Simulation summary

Formula, Space group, Case, experiment, Theory, Remark, Result
Ti4ZrN4, I4/m, -, -, PBEsol+DMFT, -, largest local d moment surviving at long times in the paramagnet 0.087 Bohr magnetons; max. instantaneous d moment 1.461 Bohr magnetons; quasiparticle mass renormalization 1.136
RbY2InS4, P-6m2, -, -, DFT-LDA, -, E_f -1.82 eV atom⁻¹
Janus SnSSe, -, "ε_[11-20] = +1%, uniaxial", -, rev-vdW-DF2, -, strain energy per atom 0.722 meV atom⁻¹; uniaxial tensile stress (negative in compression) 0.928 GPa
RbCd2BO3Cl2, R32, -, -, DFT (PBEsol), -, m_h* (harmonic average over directions) 2.117 m₀; VRH shear modulus G 8.56 GPa; Young's modulus E in the Hill approximation 22.87 GPa; C11 57.92 GPa; C12 24.27 GPa; C13 15.02 GPa
SnGeS4, I-4, -, -, MVS, doubtful, m_h* (harmonic average over directions) 1.598 m₀
ZrAuCuSn, Pmmm, -, -, PET-OMat-S (machine-learned potential), without LO-TO splitting, highest Γ-point phonon frequency 210 1/cm
NbRhSi, F-43m, -, -, DFT (PBEsol), doubtful, average electronic part of the relative permittivity 23.09; directionally averaged long-wavelength refractive index 4.805
Cu2ZnGeTe4, I-42m, "ε_[110] = -4.5%, uniaxial", -, HISS, -, volume per atom 26.5 Å³/atom
CuAl4, R-3m, -, -, EAM (force field), -, minimum optical phonon frequency ω_min at the Γ point (imaginary modes negative) 72.28 1/cm
ZrGe2C3, Imm2, -, -, B3LYP, -, calculated lowest direct bandgap 2.134 eV
ScGaCO, R-3m, -, -, DFT (PBEsol), -, calculated lowest direct bandgap 1.334 eV
CaCu2Zn3, P6/mmm, -, -, r2SCAN meta-GGA, -, ρ × λ parallel to the c axis 7.783 10⁻¹⁶ Ω m²
NbTiMo2, Imm2, at the lattice parameters of NbWMo2, -, HSE12s, -, calculated electronic band gap 0.00 eV
titania(H), -, -, "TiO2 (anatase, I41/amd): band gap 3.2 eV (bulk value)", GW (G0W0 from r2SCAN), -, calculated electronic band gap 4.28 eV
SnB2TiO6, R-3, "(11-20) biaxial strain, ε = +0.8%", -, r2SCAN meta-GGA, -, strain energy per atom 1.007 meV atom⁻¹; mean in-plane stress (negative in compression) 1.792 GPa
HfPbGe2O8, C2/m, -, -, r2SCAN meta-GGA, -, E_f -1.99 eV atom⁻¹